pair of neutral P and Ga atoms in vacuum, lowest electronic state found, spin-unrestricted by scalar-relativistic r²SCAN => total spin squared ⟨S²⟩ at an interatomic distance of 0.2 Å 2.00, total spin squared ⟨S²⟩ at an interatomic distance of 0.25 Å 2.01, total spin squared ⟨S²⟩ at an interatomic distance of 0.3 Å 2.01, total spin squared ⟨S²⟩ at an interatomic distance of 0.35 Å 2.01, total spin squared ⟨S²⟩ at an interatomic distance of 0.4 Å 2.01, total spin squared ⟨S²⟩ at an interatomic distance of 0.45 Å 0.00
splitting of the Si–O linkage of Si(NH2)(OH)2-OSiH3 (a molecular model of silicon oxynitride) by HF acting with the H3O⁺ cation in aqueous media, 3 further explicit waters, etchant at 1 mol/L, its parts already together, associative path by LC-ωPBE-D3(BJ)/SMD//B3LYP-D4 (remark: this method missed its lab check; probably overstates the barrier, as another protonated group would leave first) => activation free energy at 25 °C (largest rise from the reactants or any earlier minimum) 51.1 kJ mol⁻¹, log10 of the Eyring rate constant per bond (s⁻¹) at 25 °C and 1 M preassociated etchant 3.8
HF2⁻-induced cleavage in water of the Ge–Si bond in a Ge(OSiH3)3-SiH3 cluster representing SiGe below its native oxide layer, 3 further explicit waters, etchant at 1 mol/L, associative path by ωB97M-V/C-PCM//B3LYP-D4 (remark: this method missed its lab check) => free energy of the pre-reaction complex with respect to the isolated reactants at 25 °C 37.5 kJ mol⁻¹, G(TS1) − ΣG(isolated reactants) at 25 °C (Ge–F bond formation and 2 H transfers) 42.8 kJ mol⁻¹, Gibbs free energy of the first intermediate (adduct) relative to the separated reactants at 25 °C 24.6 kJ mol⁻¹, free energy of the second transition state (Ge–F bond formation and hydrogen transfer) with respect to the isolated reactants at 25 °C 70.9 kJ mol⁻¹, G(INT2, adduct) − G(separated reactants) at 25 °C 63.7 kJ mol⁻¹, TS3 free energy vs. free reactants (H transfer with Ge-Si bond rupture, 25 °C) 171.2 kJ mol⁻¹
amorphous In-Ga-Zn oxide (In:Ga:Zn = 4:2:3), O atom (bonded to 2 In and 1 Zn; 2.38 Å from the defect) at an O vacancy holding one H (charge -1; as H on metal; the missing O was bonded to 3 In and 1 Zn; nearest metals In at 1.9 Å, In at 2.2 Å, In at 2.2 Å, In at 2.4 Å and Zn at 2.9 Å) by LAK on r²SCAN geometries (remark: such values missed their lab check; a learned potential made the glass; it may ionize in a larger cell; metals trap two of the electrons, and in HSE06 such forms are almost never as stable as charge +1) => ¹⁷O quadrupole coupling constant (C_Q) 4.72 MHz
an extra Rh atom in amorphous HfSiO4, charge 0, mean over cells by HSE06 on r²SCAN geometries (remark: not checked against measurements; a learned potential made the glass; a lower path may be missing) => effective migration barrier over 10 Å, measured from the lowest site 1.31 eV
*CH2CHCHCHCHCHCC + *O → *CHCHCHCHCHCHCC + *OH on Cu(111) by rev-vdW-DF2 => stretched C-H bond length in the TS geometry (bond breaking) 1.41 Å, d(H–O) at the transition state for the incipient bond 1.25 Å, ν‡ (magnitude of the imaginary frequency, fixed slab) 1502 1/cm, net Bader charge of the adsorbate at the transition state -1.78 e, ZPE correction to the forward barrier -0.18 eV
Si(nPr)Cl3 adsorbed on TiN(111), with a full layer of NH in the places of the next N, coverage 1.08 per nm², intact by r²SCAN+rVV10 (remark: an idealized termination) => adsorption-induced deformation energy of the surface 0.03 eV, adsorbate preparation energy 0.01 eV, interaction energy of adsorbate and substrate frozen in their adsorbed geometries -0.66 eV, nonlocal dispersion contribution to the adsorption energy -0.48 eV
gas-phase reaction Ge(dmamp)2 + HF → GeF(dmamp) + Hdmamp, dmamp: 1-dimethylamino-2-methyl-2-propoxo by PBE0-D3(BJ) (remark: not checked against measurements; the reactants first form a complex; the barrier from the reactants' complex may be much higher) => enthalpy of activation at 298 K (one step, relative to separated reactants) -4.1 kJ mol⁻¹, S(TS) − ΣS(separated reactants) at 298 K and 1 bar, one step -148 J/(mol K)
first transition state in the aqueous cleavage of the Si-O bond of SiH(OSiH3)2-OSiH3 (a cluster model of hydrogen silsesquioxane) by OH⁻, 3 further explicit waters, etchant at 1 mol/L, associative path; at this point: Si-O forms and H transfer by B3LYP-D4/C-PCM => Si(central)–O(leaving) bond length 1.645 Å, magnitude of the imaginary wavenumber 791 1/cm, bond-forming Si–O distance 2.853 Å, forming bond–leaving group bond angle 172 deg
layered hexagonal (held flat) AlN with Ca on 16.7% of the cation sites and V on 8.33% of the cation sites, stress-free, one quasi-random Al36Ca8V4N48 cell by HSE06 on r²SCAN+rVV10 geometries (remark: this method missed its lab check) => calculated E_g (counting any defect levels) 0.95 eV
adsorbate-free (010) face of NiSi (Miller indices referred to the Pnma cell with b shortest), reaction MoOCl4 → MoOCl3* + Cl*, 1.13 nm² cell by r²SCAN+rVV10 (remark: not checked against measurements; a structure isn't fully relaxed; the slab has a lower form) => energy of the adsorbed products relative to the separated reactants, with surface annealing -4.87 eV
gas-phase ligand-exchange reaction GeCl4 + SiH3N(CH3)2 → GeCl3N(CH3)2 + SiH3Cl by PW6B95-D3(BJ)//ωB97X-D3(BJ) (remark: not checked against measurements; part of the path wasn't followed, so the barrier may be higher) => activation enthalpy at 298 K relative to the separated reactants on the singlet surface 50.9 kJ mol⁻¹
Lu,Nb-codoped polar orthorhombic HfO2 (Pca2₁) with 12.5% Lu and 12.5% Nb on the cation sites, stress-free, one quasi-random Hf24Lu4Nb4O64 cell, uniform polarization reversal through the tetragonal structure by HSE06 on r²SCAN+rVV10 geometries (remark: not checked against measurements) => transition-state energy for polarization switching, relative to the initial polar state 52.0 meV per formula unit
α-quartz SiO2 (P3221), interstitial Ag by r²SCAN with HSE06 band edges (remark: a lower state may be missing; less sure for a partly filled d or f shell; an unsure finite-size correction; the carriers may be the host's own; a charge may not be stable; the host's gap may be too narrow) => (+2/+1) CTL above the VBM 0.51 eV, (+2/+1) CTL below the CBM 7.28 eV
α-Al2O3 (R-3c), Ge migration by the interstitial mechanism, path: the lowest for long-range travel, charge +4 by hybrid DFT (HSE06) (remark: a rival form or path lies close; not checked against measurements) => ΔV_m (> 0 if the migration barrier rises under compression) 7.3 Å3, strain derivative of the migration barrier for biaxial strain in the (001) plane (tensile positive) -26 meV/%, minimum strain derivative of the migration barrier over orientations, uniaxial stress along [100] (tensile strain positive) -67 meV/%, highest change in migration barrier per unit tensile strain over all orientations, uniaxial stress along [100] 20 meV/%
gaseous MoH(CH3)Cp2 by ωB97X-D3(BJ) => dipole moment 1.85 D